DFT results

3C-silicon carbide, Cl_{C} defect, q = +3, without phonon-carrier scattering
functional: r²SCAN + T-matrix and Boltzmann transport
remark: this method missed its lab check on dopants that give free carriers; the defect's scattering is probably a little low; may not be converged in the phonon mesh
lattice contribution to the thermal conductivity at 300 K with 1 × 10¹⁷ defects per cm³: 504 W/(m K)
phonon thermal conductivity at 300 K and a defect density of 1 × 10¹⁸ cm⁻³: 493 W/(m K)
lattice thermal conductivity at 300 K for a defect concentration of 1 × 10¹⁹ cm⁻³: 423 W/(m K)
lattice thermal conductivity (LTC) with 1 × 10^20 defects/cm^3 at T = 300 K: 261 W/(m K)
phononic thermal conductivity at 300 K with 1 × 10²¹ defects per cubic centimetre: 126 W/(m K)

α-aluminium oxide, As_{Al} defect, uncharged defects at 1E20/cm3, mean over crystal directions
functional: PBEsol (partly with r²SCAN force constants) + T-matrix and Boltzmann transport
remark: the same calculation in r2SCAN missed its lab check
lattice thermal conductivity κ_L at 300 K in the mass-only approximation for defect scattering: 31.3 W/(m K)
κ_lat at 300 K with the defect modeled as a pure force-constant perturbation: 31.7 W/(m K)